{"compound": "Mo₁₁Nb", "space_group": "Immm, no. 71", "method": "MACE-MPA-0 (machine-learned potential)", "softest optical mode frequency at q = 0 (negative if unstable) [cm⁻¹]": 138.7}
{"compound": "SnCoLa", "space_group": "P4/nmm, no. 129", "method": "DFT-LDA", "softest optical mode frequency at q = 0 (negative if unstable) [cm⁻¹]": 54.61}
{"compound": "Mg₃BeS₂Te₂", "space_group": "R3m, no. 160", "method": "r2SCAN meta-GGA", "softest optical mode frequency at q = 0 (negative if unstable) [cm⁻¹]": 34.10, "average ε_∞": 4.849, "orientationally averaged refractive index in the long-wavelength limit": 2.202}
{"compound": "WZr₃Se₈", "space_group": "R-3m, no. 166", "method": "rVV10", "softest optical mode frequency at q = 0 (negative if unstable) [cm⁻¹]": 57.81}
{"compound": "FeNi4Zn3", "space_group": "P4/mmm", "method": "SevenNet-l3i5 (machine-learned potential)", "softest optical mode frequency at q = 0 (negative if unstable) [cm⁻¹]": 69.52}
{"compound": "AsSeF", "space_group": "P6₃mc, no. 186", "method": "r2SCAN meta-GGA", "softest optical mode frequency at q = 0 (negative if unstable) [cm⁻¹]": -42.46}
{"compound": "HfGdN₂", "space_group": "R-3m, no. 166", "method": "PET-OMat-S (machine-learned potential)", "softest optical mode frequency at q = 0 (negative if unstable) [cm⁻¹]": 109.8}
{"compound": "InNa₂BO₄", "space_group": "I-4, no. 82", "method": "PBEsol+D3", "softest optical mode frequency at q = 0 (negative if unstable) [cm⁻¹]": 134.3}
{"compound": "CuAgBrI", "space_group": "P3m1, no. 156", "method": "r2SCAN meta-GGA", "softest optical mode frequency at q = 0 (negative if unstable) [cm⁻¹]": 25.28}
{"compound": "PdCa₂H₄", "space_group": "I4/mmm, no. 139", "method": "PET-MAD-S 1.6 (machine-learned potential)", "softest optical mode frequency at q = 0 (negative if unstable) [cm⁻¹]": 119.2}
{"compound": "CdHgMgS₃", "space_group": "P3m1, no. 156", "method": "PET-OMAD-S+D3(BJ) (machine-learned potential)", "softest optical mode frequency at q = 0 (negative if unstable) [cm⁻¹]": 25.03}
{"compound": "Mo3Hg", "space_group": "Pm-3n", "method": "DFT (PBEsol)", "softest optical mode frequency at q = 0 (negative if unstable) [cm⁻¹]": 78.96}
{"compound": "Zr₂Hf₂C₃O", "space_group": "R-3m, no. 166", "method": "DFT (PBEsol)", "softest optical mode frequency at q = 0 (negative if unstable) [cm⁻¹]": 98.56}
{"compound": "YOs3B2", "space_group": "P6/mmm", "method": "MACE-MPA-0 (machine-learned potential)", "softest optical mode frequency at q = 0 (negative if unstable) [cm⁻¹]": -98.53}
{"compound": "Ni₃Ta₂", "space_group": "P4/nmm, no. 129", "method": "SevenNet-l3i5 (machine-learned potential)", "softest optical mode frequency at q = 0 (negative if unstable) [cm⁻¹]": 53.57}
{"compound": "AlGaIn₂Sb₄", "space_group": "P3m1, no. 156", "method": "r2SCAN+D3(BJ)", "softest optical mode frequency at q = 0 (negative if unstable) [cm⁻¹]": 28.07}